1. CH3CH2CH2CH3 on the (0001) surface of cobalt: rev-vdW-DF2 C-C bond length within the adsorbate 1.52 Å
2. BHOCH(CH2N(CH3)2)(CH3) adsorbed at the (111) facet of Ni: rev-vdW-DF2 C-C bond length within the adsorbate 1.52 Å, C-N bond length within the adsorbate 1.49 Å
3. CH3CH2CH3 on the (110) surface of molybdenum: rev-vdW-DF2 C-C bond length within the adsorbate 1.52 Å
4. CH3CH(CH3)CH3 adsorbed on N/Ti-terminated TiN(100): rev-vdW-DF2 C-C bond length within the adsorbate 1.53 Å
5. Al(Me-amd)(CH3) adsorbed on Ru(10-15), Me-amd: N,N'-dimethylacetamidinate: rev-vdW-DF2 (remark: some starts fell apart, so it may be short-lived) C-C bond length within the adsorbate 1.50 Å
6. Al(Me-amd)(CH3) adsorbed on Al-terminated θ-CuAl2(001), Me-amd: N,N'-dimethylacetamidinate: rev-vdW-DF2 C-C bond length within the adsorbate 1.52 Å